{"formula": "melt-quenched amorphous Ta–Si–O (22 at.% Ta, 7.7 at.% Si and 70.3 at.% O)", "xc": "r2SCAN with HSE06's shift", "remark": "a learned potential made the glass", "calculated optical gap E_opt from Tauc extrapolation [eV]": 4.90, "refractive index at 633 nm": 1.903}
{"formula": "melt-quenched amorphous Zr–Mg–O–N (23.6 at.% Zr, 20.9 at.% Mg, 29.9 at.% O and 25.5 at.% N)", "xc": "r2SCAN with HSE06's shift", "remark": "a learned potential made the glass", "calculated optical gap E_opt from Tauc extrapolation [eV]": 3.27, "refractive index at 633 nm": 2.315}
{"formula": "melt-quenched amorphous Ti–Ta–La–O (13.9 at.% Ti, 12.3 at.% Ta, 6.1 at.% La and 67.7 at.% O)", "xc": "r2SCAN with HSE06's shift", "remark": "a learned potential made the glass", "calculated optical gap E_opt from Tauc extrapolation [eV]": 4.35, "refractive index at 633 nm": 2.205}
{"formula": "melt-quenched amorphous Zr–Te–O (5.7 at.% Zr, 27.7 at.% Te and 66.7 at.% O)", "xc": "r2SCAN with HSE06's shift", "remark": "a learned potential made the glass", "calculated optical gap E_opt from Tauc extrapolation [eV]": 3.67, "refractive index at 633 nm": 2.155}
{"formula": "amorphous Ti52La36Al12 oxide", "xc": "r2SCAN with HSE06's shift", "remark": "a learned potential made the glass", "calculated optical gap E_opt from Tauc extrapolation [eV]": 4.41, "refractive index at 633 nm": 2.163}
{"formula": "amorphous Si60Li20P20 oxide", "xc": "r2SCAN with HSE06's shift", "remark": "a learned potential made the glass", "calculated optical gap E_opt from Tauc extrapolation [eV]": 7.49, "refractive index at 633 nm": 1.498}
{"formula": "amorphous Si47Al29Li17Ba7 oxide", "xc": "r2SCAN with HSE06's shift", "remark": "a learned potential made the glass", "calculated optical gap E_opt from Tauc extrapolation [eV]": 6.30, "refractive index at 633 nm": 1.570}
{"formula": "melt-quenched amorphous SiTeSe (atomic ratio Si:Te:Se = 14:53:33)", "xc": "r2SCAN with HSE06's shift", "remark": "a learned potential made the glass; this method failed a lab check: Tauc gap, between like materials", "calculated optical gap E_opt from Tauc extrapolation [eV]": 0.883}
{"formula": "melt-quenched amorphous GeTeSe (atomic ratio Ge:Te:Se = 35:50:15)", "xc": "r2SCAN with HSE06's shift", "remark": "a learned potential made the glass; this method failed a lab check: Tauc gap, between like materials", "calculated optical gap E_opt from Tauc extrapolation [eV]": 0.580}
{"formula": "melt-quenched amorphous Al–Si–Hf–O–N (22.6 at.% Al, 11.5 at.% Si, 7 at.% Hf, 34.7 at.% O and 24.1 at.% N)", "xc": "r2SCAN with HSE06's shift", "remark": "a learned potential made the glass", "calculated optical gap E_opt from Tauc extrapolation [eV]": 4.48, "refractive index at 633 nm": 1.943}
{"formula": "amorphous Al76Ti16Hf8 oxide", "xc": "r2SCAN with HSE06's shift", "remark": "a learned potential made the glass", "calculated optical gap E_opt from Tauc extrapolation [eV]": 4.41, "refractive index at 633 nm": 1.850}
{"formula": "melt-quenched amorphous SnGeTeSe (atomic ratio Sn:Ge:Te:Se = 13:43:39:5)", "xc": "r2SCAN with HSE06's shift", "remark": "a learned potential made the glass; this method failed a lab check: Tauc gap, between like materials", "calculated optical gap E_opt from Tauc extrapolation [eV]": 0.369}
{"formula": "melt-quenched amorphous In–Si–Zn–O (23.1 at.% In, 11.5 at.% Si, 3.8 at.% Zn and 61.5 at.% O)", "xc": "r2SCAN with HSE06's shift", "remark": "a learned potential made the glass", "calculated optical gap E_opt from Tauc extrapolation [eV]": 2.88, "refractive index at 633 nm": 1.900}
{"formula": "melt-quenched amorphous Si–Ca–O–N (34.3 at.% Si, 5.1 at.% Ca, 34.6 at.% O and 26.1 at.% N)", "xc": "r2SCAN with HSE06's shift", "remark": "a learned potential made the glass", "calculated optical gap E_opt from Tauc extrapolation [eV]": 5.18, "refractive index at 633 nm": 1.729}
{"formula": "melt-quenched amorphous GeTeSe (atomic ratio Ge:Te:Se = 33:34:33)", "xc": "r2SCAN with HSE06's shift", "remark": "a learned potential made the glass; this method failed a lab check: Tauc gap, between like materials", "calculated optical gap E_opt from Tauc extrapolation [eV]": 0.890}
{"formula": "melt-quenched amorphous GeTeSe (atomic ratio Ge:Te:Se = 41:50:9)", "xc": "r2SCAN with HSE06's shift", "remark": "a learned potential made the glass; this method failed a lab check: Tauc gap, between like materials", "calculated optical gap E_opt from Tauc extrapolation [eV]": 0.411}
{"formula": "melt-quenched amorphous In–Sn–Ge–W–O (13 at.% In, 11.9 at.% Sn, 5.1 at.% Ge, 4.1 at.% W and 65.9 at.% O)", "xc": "r2SCAN with HSE06's shift", "remark": "a learned potential made the glass", "calculated optical gap E_opt from Tauc extrapolation [eV]": 3.15, "refractive index at 633 nm": 2.042}
{"formula": "melt-quenched amorphous Ta–Ba–Ti–W–O (16.3 at.% Ta, 6 at.% Ba, 5.3 at.% Ti, 3.8 at.% W and 68.7 at.% O)", "xc": "r2SCAN with HSE06's shift", "remark": "a learned potential made the glass", "calculated optical gap E_opt from Tauc extrapolation [eV]": 4.30, "refractive index at 633 nm": 2.029}
{"formula": "melt-quenched amorphous InSiTeSe (atomic ratio In:Si:Te:Se = 13:22:42:23)", "xc": "r2SCAN with HSE06's shift", "remark": "a learned potential made the glass; this method failed a lab check: Tauc gap, between like materials", "calculated optical gap E_opt from Tauc extrapolation [eV]": 1.35}
{"formula": "melt-quenched amorphous AsSbSe (atomic ratio As:Sb:Se = 17:53:30)", "xc": "r2SCAN with HSE06's shift", "remark": "a learned potential made the glass; this method failed a lab check: Tauc gap, between like materials", "calculated optical gap E_opt from Tauc extrapolation [eV]": 0.499}
{"formula": "melt-quenched amorphous Ta–Ti–Hf–O (14 at.% Ta, 11.5 at.% Ti, 5.6 at.% Hf and 69 at.% O)", "xc": "r2SCAN with HSE06's shift", "remark": "a learned potential made the glass", "calculated optical gap E_opt from Tauc extrapolation [eV]": 4.38, "refractive index at 633 nm": 2.197}
{"formula": "melt-quenched amorphous AsS3", "xc": "r2SCAN with HSE06's shift", "remark": "a learned potential made the glass; this method failed a lab check: Tauc gap, between like materials", "calculated optical gap E_opt from Tauc extrapolation [eV]": 2.22}
{"formula": "melt-quenched amorphous Ta–Ti–Hf–O (15.4 at.% Ta, 8.3 at.% Ti, 7.1 at.% Hf and 69.2 at.% O)", "xc": "r2SCAN with HSE06's shift", "remark": "a learned potential made the glass", "calculated optical gap E_opt from Tauc extrapolation [eV]": 4.34, "refractive index at 633 nm": 2.192}
{"formula": "amorphous Hf54Zr32La14 oxide", "xc": "r2SCAN with HSE06's shift", "remark": "a learned potential made the glass", "calculated optical gap E_opt from Tauc extrapolation [eV]": 5.29, "refractive index at 633 nm": 2.100}
{"formula": "melt-quenched amorphous GeTeSe (atomic ratio Ge:Te:Se = 47:15:38)", "xc": "r2SCAN with HSE06's shift", "remark": "a learned potential made the glass; this method failed a lab check: Tauc gap, between like materials", "calculated optical gap E_opt from Tauc extrapolation [eV]": 0.772}
{"formula": "melt-quenched amorphous GeSbSe (atomic ratio Ge:Sb:Se = 34:12:54)", "xc": "r2SCAN with HSE06's shift", "remark": "a learned potential made the glass; this method failed a lab check: Tauc gap, between like materials", "calculated optical gap E_opt from Tauc extrapolation [eV]": 1.16}
{"formula": "melt-quenched amorphous Ti–Ta–Ge–O (28.6 at.% Ti, 2.6 at.% Ta, 1.6 at.% Ge and 67.1 at.% O)", "xc": "r2SCAN with HSE06's shift", "remark": "a learned potential made the glass", "calculated optical gap E_opt from Tauc extrapolation [eV]": 4.04, "refractive index at 633 nm": 2.388}
{"formula": "melt-quenched amorphous Y–Hf–Al–O–N (18.9 at.% Y, 15.6 at.% Hf, 6.6 at.% Al, 38.3 at.% O and 20.6 at.% N)", "xc": "r2SCAN with HSE06's shift", "remark": "a learned potential made the glass", "calculated optical gap E_opt from Tauc extrapolation [eV]": 3.67, "refractive index at 633 nm": 2.211}
{"formula": "melt-quenched amorphous Hf–Si–Al–O (13.9 at.% Hf, 11.8 at.% Si, 9.1 at.% Al and 65.2 at.% O)", "xc": "r2SCAN with HSE06's shift", "remark": "a learned potential made the glass", "calculated optical gap E_opt from Tauc extrapolation [eV]": 5.98, "refractive index at 633 nm": 1.772}
{"formula": "melt-quenched amorphous Zr–Si–O (25.3 at.% Zr, 8 at.% Si and 66.7 at.% O)", "xc": "r2SCAN with HSE06's shift", "remark": "a learned potential made the glass", "calculated optical gap E_opt from Tauc extrapolation [eV]": 5.37, "refractive index at 633 nm": 2.009}
{"formula": "melt-quenched amorphous GaAsSe (atomic ratio Ga:As:Se = 14:26:60)", "xc": "r2SCAN with HSE06's shift", "remark": "a learned potential made the glass; this method failed a lab check: Tauc gap, between like materials", "calculated optical gap E_opt from Tauc extrapolation [eV]": 1.49}
{"formula": "melt-quenched amorphous La–Zr–Si–O–N (22.3 at.% La, 13.2 at.% Zr, 5.8 at.% Si, 33.5 at.% O and 25.3 at.% N)", "xc": "r2SCAN with HSE06's shift", "remark": "a learned potential made the glass", "calculated optical gap E_opt from Tauc extrapolation [eV]": 3.20, "refractive index at 633 nm": 2.331}